DFT results

amorphous InGaZnO4 surface with an OH density of 6.9 nm⁻², reaction O-H* + Ta(NMe2)5 → O-Ta(NMe2)4* + HNMe2 (first ligand exchange), 1.16 nm² supercell | r²SCAN+rVV10 (remark: not checked against measurements; one patch of a glass that a learned potential made; other bonds change too) | E_rxn (separated products vs. separated reactants): -2.54 eV | energy of reaction from isolated reactants to adsorbed products, before any product desorbs: -3.07 eV | E_des (product): 0.53 eV
surface reaction cyclo[C(CH3)(SiH3)CHCHCHCH]* → (MeCp)* + SiH3* over Si-terminated ZrSi2(021), axis setting c < a < b | rev-vdW-DF2 (remark: not checked against measurements) | energy of reaction with all species adsorbed separately: -1.03 eV
SiH4(ads) → SiH3(ads) + H(ads) on NiSi2(111) (Si termination, Cl precoverage 7.8 nm⁻²), supercell area of 1.15 nm² | optB88-vdW//rev-vdW-DF2 (remark: not checked against measurements; the surface itself rearranges; the layer rearranges into a higher form than its reference, and a lower one may exist) | energy of reaction with all species adsorbed separately: 1.11 eV
SiO2(101) surface (α-cristobalite) bearing 4.9 OH/nm² as single silanols, reaction O-H* + O-SiCl3* → (O)2SiCl2* + HCl (later ligand exchange; following O-H* + SiCl4 → O-SiCl3* + HCl; the grafted Si is bonded to one O of the surface), 1.63 nm² supercell | r²SCAN+rVV10 (remark: not checked against measurements) | reaction energy ΔEr to the isolated products: 0.29 eV | reaction energy with products still adsorbed: -0.06 eV | E_des (product): 0.35 eV
the reaction CHCHNCH* → CHCHN* + CH* on Al-terminated NiAl(100) | RPBE//rev-vdW-DF2 (remark: not checked against measurements) | energy of reaction with all species adsorbed separately: -1.22 eV
loss of one H atom from adsorbed HCHO to the surface, forming HCO* and H*, on Si-terminated Mo5Si3(110) | RPBE//rev-vdW-DF2 (remark: not checked against measurements) | energy of reaction with all species adsorbed separately: 0.25 eV
bond cleavage in N2H4* yielding NH2NH* and H* on the (111) facet of Ir after preadsorption of 1.9 C5H4Et per nm², supercell area of 1.61 nm² | RPBE//rev-vdW-DF2 (remark: not checked against measurements) | energy of reaction with all species adsorbed separately: -0.25 eV
dissociation of AlH(CH3)2* into AlH(CH3)* and CH3* on the Al-terminated Al3Ta(110) slab precovered by N(CH3)2 at 3.6 per nm², supercell area of 1.4 nm² | RPBE//rev-vdW-DF2 (remark: this method puts whole depositions too far uphill; an adsorbed state may be short-lived) | energy of reaction with all species adsorbed separately: -0.80 eV
Si(100)-(2×1), with one Cl on each dimer atom, etch step (*Si)2(*SiCl)Si• + Cl2(g) → (*Si)2(*SiCl)SiCl + Cl(g) (the dangling bond taking Cl from Cl2), 1.18 nm² cell | r²SCAN+rVV10 (remark: not checked against measurements; a state is metallic, and so sensitive to the k-mesh; the by-product is still bonded; without the halogen atom's spin-orbit coupling) | ΔE_rxn from isolated reactants to adsorbed products (before desorption): -2.70 eV
transfer of one oxygen atom from HCOOH* to the surface, leaving CHOH*, on Mo(321) initially covered with 2.4 Cp rings/nm², supercell area of 1.67 nm² | optB88-vdW//rev-vdW-DF2 (remark: not checked against measurements; the layer has a lower arrangement that the search missed) | energy of reaction with all species adsorbed separately: -1.11 eV
vitreous Y2Si2O7, reaction Si-O + HF → Si-F + H-O of one molecule with one Si-O bond, search over bonds of this kind, lowest result | PBE0-D3(BJ) on r²SCAN+rVV10 geometries (remark: the same calculation in r2SCAN+rVV10 missed its lab check on reaction energies; a learned potential made the glass; the search is unsure in glasses with a metal) | product-state energy with the free molecule plus empty glass as the zero of energy (negative = more stable): -1.30 eV
surface step NH3* + Br* → NH2* + HBr* on the Mo/Si-terminated (110) surface of tetragonal MoSi2 | r²SCAN+rVV10//rev-vdW-DF2 (remark: not checked against measurements) | energy of reaction with all species adsorbed separately: 1.38 eV
otherwise H-covered Ge(001)-2×1, reaction SiH2Cl* + H* → SiH2* + HCl(g) (elimination from an adsorbed fragment; the group's Cl leaves with the other site's H) at the two atoms of one dimer (Ge-SiH2Cl and Ge-H), 2.56 nm² cell | RPBE//r²SCAN+rVV10 (remark: not checked against measurements; the path's product lies well above the lowest) | reaction energy ΔEr to the isolated products: 2.25 eV | reaction energy with products still adsorbed: 2.27 eV | E_des (product): -0.03 eV
reaction Al(N(CH3)2)2* + ZrCpCl3* → Al(N(CH3)2)2Cl* + ZrCpCl2* on Al-terminated D023-ZrAl3(110) | r²SCAN+rVV10//rev-vdW-DF2 (remark: this method puts whole depositions too far uphill) | energy of reaction with all species adsorbed separately: -0.66 eV
reaction Al(acac)I* → AlI* + acac* on Al/Cu-terminated η2-CuAl(001) (axes b < c < a), acac: acetylacetonate | optB88-vdW//rev-vdW-DF2 (remark: this method puts whole depositions too far uphill) | energy of reaction with all species adsorbed separately: 1.05 eV
reaction AlH(N(CH3)2)2* → AlH(N(CH3)2)* + N(CH3)2* on Al/Ru-terminated RuAl(110) | rev-vdW-DF2 (remark: this method puts whole depositions too far uphill) | energy of reaction with all species adsorbed separately: 0.34 eV
the reaction Rh(acac)(cod)* + O* → Rh(cod)* + CH3C(O)2CHC(CH3)O* on Rh(100), acac: acetylacetonate, cod: 1,5-cyclooctadiene | RPBE//rev-vdW-DF2 (remark: this method puts whole depositions too far uphill) | energy of reaction with all species adsorbed separately: -0.24 eV
dissociation of adsorbed CH3CNCH3 into adsorbed CH3CNCH2 and H on the Co/Si-terminated CoSi2(110) surface | optB88-vdW//rev-vdW-DF2 (remark: not checked against measurements) | energy of reaction with all species adsorbed separately: 0.48 eV
HfF4 (100) surface, ligand transfer F* + Al(CH3)3 → CH3* + AlF(CH3)2, which hands CH3 to a top Hf atom (originally bonded to 6 F; already with 1 CH3 in place of as many F), 1.52 nm² supercell | HSE06-D3(BJ)//r²SCAN+rVV10 (remark: not checked against measurements; the product has a lower form) | ΔE (most strongly bound state found → separated products): 2.17 eV
hydroxylated anatase TiO2(001) surface with a terminal OH density of 4.7 nm⁻², reaction O-H* + O-Ti(NEtMe)3* → (O)2Ti(NEtMe)2* + HNEtMe (later ligand exchange; following O-H* + Ti(NEtMe)4 → O-Ti(NEtMe)3* + HNEtMe; the grafted Ti is bonded to one O of the surface), 1.28 nm² supercell | r²SCAN+rVV10 (remark: not checked against measurements; may be largely strain; the starting surface has a lower form) | reaction energy ΔEr to the isolated products: -0.01 eV | reaction energy with products still adsorbed: -0.28 eV | E_des (product): 0.27 eV
SiF2I(ads) → SiF2(ads) + I(ads) on HfSi(210) (Si termination, b < c < a setting) | optB88-vdW//rev-vdW-DF2 (remark: not checked against measurements) | energy of reaction with all species adsorbed separately: 0.02 eV
vitreous Zn2SiO4, reaction Si-O + CH3OH → Si-OCH3 + H-O of one molecule with one Si-O bond, for cleavage of one typical Si–O bond of length 1.62 Å, Si center bound to 4 O, departing O bound to 1 Si and 2 Zn, angles at O of 120° and 141° to the bond | r²SCAN+rVV10 (remark: this method missed its lab check on reaction energies; a learned potential made the glass; other bonds change too; the search is unsure in glasses with a metal) | product-state energy with the free molecule plus empty glass as the zero of energy (negative = more stable): 1.52 eV
(0001)-oriented beta-Si3N4 with surface concentrations of 6.0 NH2/nm2 and 6.0 NH/nm2, reaction N-AlEt2* + NH3 + NH3 → N-AlEt(NH2)* + C2H6 + NH3 (co-reactant's ligand exchange; following N-H* + AlEt3 → N-AlEt2* + C2H6; the grafted Al is bonded to one N and two NH2 of the surface), cell area 1.50 nm² | rev-vdW-DF2//r²SCAN+rVV10 (remark: not checked against measurements) | energy of reaction ΔEr (reactants and products both separated): -0.64 eV | reaction energy from separated reactants to separated products at the most favorable site found: -1.21 eV | E(adsorbed products before desorption) − E(separated reactants): -1.14 eV | energy of desorption of both gaseous products: 0.50 eV
(110) surface of tantalum carrying 0.8 Br per nm² on the terrace, etch step *TaBr + *Br → TaBr2(g) (the Ta is an adatom, and takes Br from the terrace), 1.23 nm² supercell | RPBE//r²SCAN+rVV10 (remark: not checked against measurements; its electronic state is in doubt; the open-shell product is less sure) | overall reaction energy to the desorbed products: 4.70 eV